Computed values

According to MS1, $\mathrm{Re_{Hf}}$ (12-fold site) in tetragonal Hf$_5$Te$_4$ in I4/m (substitution level 1/15) has a density of states within about 0.4 eV of the Fermi energy of 0.536 states/eV per atom.
At the r2SCAN meta-GGA level, a (010) film of CaIr2B2 (about 9 Å thick, with Sr for the outermost Ca) shows a density of states within about 0.2 eV of the Fermi energy of 0.384 states/eV per atom.
At the HSE06 hybrid DFT level, a (110)-oriented surface of tetragonal ordered Hf$_{0.5}$Ti$_{1.5}$Pd in P4mm (8.8-Å-thick slab) shows a computed E$_{gap}$ of 0.0 eV.
According to rev-vdW-DF2, $\mathrm{Lu_{Y}}$ (14-fold site) in hexagonal Y$_6$NiIn$_2$ in P-62m (substitution level 1/18) has a density of states within about 0.4 eV of the Fermi energy of 1.328 states/eV per atom.
According to DFT (PBEsol), Ca3Sn2PbHg3O6Cl6 in Cm has a conduction-band effective mass of 0.73 m0.
At the DFT-LDA level, a (010)-oriented surface of monoclinic Ag$_2$HgGeSe$_3$Te in Cm (4.2-Å-thick slab) (remark: doubtful: it includes the strain energy of another functional's geometry) shows a surface energy γ of 0.5 J/m².
At the PET-OMAD-S (machine-learned potential) level, a neutral Pt-on-Hf antisite in Hf2PtSi2 in P4/mbm (40-atom cell, from the pure elements) shows a defect formation enthalpy ΔH$_f$ of 1.7 eV.
At the r2SCAN meta-GGA level, $\mathrm{Cu_{Mo}}$ in A15 Mo$_3$Sn in Pm-3n (substitution level 1/24) shows a density of states within about 0.4 eV of the Fermi energy of 0.570 states/eV per atom.
According to DFT (PBEsol), $\mathrm{P_{S}}$ (next to 2 Cd and 2 Hg) in tetragonal Cd$_2$HgZnS$_4$ in P-4m2 (substitution level 1/16) (remark: doubtful) has a total spin moment per cell of 0.333 μB and a maximum local spin moment of 0.064 μB.
According to HSE06+D3, HfPt3S8 in C2/m has a computed minimum direct energy gap of 1.782 eV.
At the r2SCAN meta-GGA level, $\mathrm{Li_{Pd}}$ in tetragonal CaPd$_4$Ge$_2$ in P4$_2$/mnm (substitution level 1/16) shows an a-axis length of 7.901 Å, a lattice parameter c of 3.853 Å, an average bond length at the dopant site (9 nearest neighbors) of 2.712 Å and a volumetric strain based on volume per atom of -0.014 %.
According to r²SCAN+rVV10, neutral Re on the W site (ReW) in NbReSe$_{8}$W$_{2}$ in Imm2, no. 44 (24-atom cell, from the pure elements) (remark: doubtful: it includes the strain energy of another functional's geometry) has a defect formation enthalpy ΔH$_f$ of 1.4 eV.
According to HSE06 hybrid DFT, a (001)-oriented surface of orthorhombic Hf$_6$MnZn$_5$ in Immm (13.7-Å-thick slab) has a density of states within about 0.2 eV of the Fermi energy of 0.539 states/eV per atom.
According to DFT (PBEsol), Sc4Sb3S in Cmmm has a Debye characteristic temperature from elastic data of 338.2 K.
At the r2SCAN meta-GGA level, monoclinic Mg$_2$Cd$_4$S$_5$Te in Cm shows an average volume per atom of 26 Å³ per atom.
At the DFT-LDA level, a (110)-oriented surface of orthorhombic Ag$_2$HgGeSe$_2$Te$_2$ in Fmm2 (9.2-Å-thick slab) shows a computed E$_{gap}$ of 0.9 eV.
According to DFT-LDA, a two-dimensional structure of 1T-HfSe$_2$ in P-3m1 (2-layer slab) has an EA of 5.3 eV.
According to DFT (PBEsol), monoclinic WIr$_3$Co$_2$ in C2/m has a magnetic moment of 0.4 μB/atom.
At the HSE06 hybrid DFT level, trigonal Cd$_6$S$_2$Se$_3$Te in P31m shows a computed minimum direct energy gap of 1.713 eV and a harmonic average of the effective mass of holes over crystal directions of 0.320 m0.
At the r2SCAN meta-GGA level, $\mathrm{Cl_{O}}$ (2-fold site) in glaserite-type K$_3$YV$_2$O$_8$ (x_Cl = 12.5%) shows an a-axis length of 5.937 Å, a lattice parameter c of 8.179 Å, a ⟨d$_{NN}$⟩ at the dopant site of 2.245 Å and a volumetric strain based on volume per atom of 9.218 %.
According to r2SCAN meta-GGA, the (001) surface of VAl12 in Im-3 (7.5 Å film) (remark: doubtful) has a density of states within about 0.2 eV of the Fermi energy of 0.349 states/eV per atom.
According to HISS, DyTlSe2 in R-3m has a computed E$_{gap}$ of 0.0 eV.
According to DFT (PBEsol), orthorhombic Sc$_8$C$_4$Sb$_2$AsP in Imm2 has a heat of formation of -0.8 eV per atom.
At the r2SCAN meta-GGA level, the (110) surface of Hf2MoPd in P4/mmm (9.3 Å film) shows a WF of 4.2 eV.